Computed values

Calculations on Mg2ZnTi in P4/mmm, no. 123 with DFT-HSE06 yield an electronic density of states near the Fermi level (within about 0.4 eV) of 0.579 states/eV per atom.

With DFT-PBEsol, we obtain for AlMgZn2Y4 in P4/mmm, no. 123 (1 + 1 superlattice) a V/N of 23.2 Å3/atom.

With DFT-HSE06, we obtain for Sn4SPoTe2 in Fmm2, no. 42 (remark: doubtful: it includes the strain energy of another functional's geometry) a formation energy of -0.24 eV/atom.

Calculations on Ir5WTi6 in Cmmm, no. 65 with DFT-HSE06 yield an electronic density of states near the Fermi level (within about 0.4 eV) of 0.545 states/eV per atom.